Formula  Space group  System  Functional  Remark  Result
RbFeSi2O6  C2/c, No. 15  -  r2SCAN+U  -  volume 11.9 Å³ per atom
bilayer manganite Sr2NdMn2O7  -  -  r2SCAN  4f moments left out; the magnetic order is undecided  largest site-resolved magnetic moment 2.93 μ_B; saturation magnetisation μ_0M_s 0.55 T; magnitude of the spin polarization at the Fermi level 100 %; magnetic energy difference ΔE = E_other − EFM (lowest-energy other order) 4 meV per magnetic atom
olivine-type Mg2SiSe4  -  -  r2SCAN  -  modulus of rigidity 27 GPa; elastic modulus 68 GPa
LaBiF6 (001)  Amm2, No. 38  -  r2SCAN+rVV10  -  surface energy 0.66 J m-2
CoSeS  Pmn2_1, No. 31  -  r2SCAN  -  largest site-resolved magnetic moment 1.09 μ_B; saturation magnetisation μ_0M_s 0.24 T; magnitude of the spin polarization at the Fermi level 100 %; magnetic energy difference ΔE = E_other − EFM (lowest-energy other order) 64 meV per magnetic atom
NaMn3Te6  P-3m1, No. 164  -  r2SCAN+rVV10  -  volumetric mass density 6.04 g/cm^3; ΔE vs. competing phases 18 meV/atom; E_coh 3.18 eV/atom; DOS at the Fermi level 0.39 per eV per atom
Ag6CdF12 (11-20)  R-3, No. 148  -  r2SCAN  -  E_vac − EF 6.44 eV
AgCd2AlTe4  I-42m, No. 121  -  r2SCAN  -  formation energy from the elements -0.50 eV/atom
gibbsite Al(OH)3  P21/c  (001) surface  r2SCAN+rVV10  -  surface energy 0.40 J m-2
ilmenite-type MnGeO3  R-3  -  HSE06  -  magnetic moment per atom 0.00 Bohr magnetons per atom
SnVO4  Cmmm, No. 65  transition: either  HSE06 fit to orders  -  mean-field magnetic ordering temperature from HSE06 energy mapping 38 K; Curie-Weiss temperature from HSE06 energy mapping 38 K; width of the magnon spectrum from mapping HSE06 energies of magnetic orders onto a spin model 46 meV
K2NaAlO3  Cmme  -  r2SCAN  -  magnetic moment per atom 0.00 Bohr magnetons per atom
Sr2Bi2S5  Pnma, No. 62  -  rev-vdW-DF2  -  magnetic moment per atom 0.00 Bohr magnetons per atom
Si2N3H  Cmc2_1, No. 36  -  derived from the RPA on the volume (on r2SCAN's orbitals)  -  theoretical density from the RPA equilibrium volume 2.733 g/cm^3
Y2SiTe  I41/amd  -  r2SCAN  -  volume 27.5 Å³ per atom
Ba2CaWO6  I4/m  -  r2SCAN  -  volumetric mass density 6.66 g/cm^3; ΔE vs. competing phases -69 meV/atom; E_coh 6.19 eV/atom
HfZr2N4  Cmcm  -  the RPA on formation and cohesion (on r2SCAN's orbitals)  from hcp Zr  formation energy E_f at the RPA level -1.63 eV/atom
Fe5Co3  Im-3m, No. 229  -  PBEsol  -  B0 223 GPa
γ-Nb4N3  I4/mmm, No. 139  -  PBEsol  -  volume 11.7 Å³ per atom
Ti4MoCo  P3m1, No. 156  -  r2SCAN  -  volume 15.4 Å³ per atom
chalcopyrite CdSnP2  I-42d  (116) surface  r2SCAN+rVV10  -  surface energy 0.87 J m-2
alumotantite (AlTaO4)  -  -  r2SCAN  -  formation energy from the elements -3.21 eV/atom
Sr4Zr3O10  I4/mmm, No. 139  -  HSE06  -  computed energy band gap 4.78 eV
NiAs-type CoAs (10-10)  -  -  r2SCAN+rVV10  -  E_vac − EF 5.15 eV